DFT results

Within r2SCAN+D3(BJ)-ATM, C substituting for O in Ca3SiO (Imma) (1 in 6) is found to have a substitutional energy of 8.41 eV. An aluminum atom occupying a scandium lattice site (Al_Sc) (site 3 of 4) in Sc7YN8 (Pmmm) (1 in 14) was studied in MACE-MPA-0 (machine-learned potential), where its substitutional energy equals 2.47 eV. Within AM05, Zr substituting for Nb in TlNbOF4 (C2) (1 in 4) (remark: doubtful: it includes the strain energy of another functional's geometry) is found to have a substitutional energy of 0.47 eV. Within HSE, Ge substituting for Ga (14-fold site) in Ru3PtGa4 (R-3m) (1 in 16) is found to have a substitutional energy of 0.16 eV. Within r²SCAN, a nickel atom occupying a palladium lattice site (Ni_Pd) in PdV7 (I4/mmm) (1 in 4) is found to have a substitutional energy of 0.27 eV. A hafnium atom occupying a zirconium lattice site (Hf_Zr) (next to 12 Zr) in Zr3Mg (P4/mmm) (1 in 27) was studied in GGA-PBEsol, where its substitutional energy equals -0.07 eV. A gallium atom occupying a zinc lattice site (Ga_Zn) (site 1 of 2) in zinc diarsenide (ZnAs2) (P2_1/c) (1 in 16) was studied in rev-vdW-DF2 (remark: doubtful: it includes the strain energy of another functional's geometry), where its substitutional energy equals 0.21 eV. Within r²SCAN, a sodium atom occupying a silicon lattice site (Na_Si) in tribarium silicate (Ba3SiO5) (I4/mcm) (1 in 4) is found to have a substitutional energy of 11.68 eV.